Computed values

At the DFT (r2SCAN) level, a cobalt vacancy defect neighboring the niobium interstitial in CoSi2 (cobalt disilicide) (space group Fm-3m) (in a hole beside the vacant site) (remark: not checked against measurements) shows a formation energy relative to that of off-center Nb on Co's site of -0.28 eV, a formation energy above that of the most favorable Nb site, at the Co-rich extreme where the formation energy of a native defect falls to zero of 1.53 eV, a formation energy above that of the most favorable Nb site, at the Si-rich extreme where the formation energy of a native defect falls to zero of 0.59 eV and a formation energy relative to the most stable Nb site, at the midpoint of the chemical potential range of 1.06 eV.